Ti4Nb3Pt2, (10-10) slab, ~8 Å thick, indexed on the ordered crystal's axes; HSE12s (remark: doubtful: this k-mesh is coarse for a metal); electron work function 3.8 eV